Calculated properties

formula & space group & system & method & surface energy per unit area [J/m^2] & experimental value \\
\hline
cubic Cr (chromium) & Im$\bar{3}$m, #229 & (211)-oriented surface & r2SCAN & 2.9 & Cr (Im-3m): mean surface energy 2.3 J/m² (at the melting point) \\
orthorhombic Ga1 Pd4 Si1 & Pnma, #62 & (210)-oriented surface & r2SCAN & 1.4 & - \\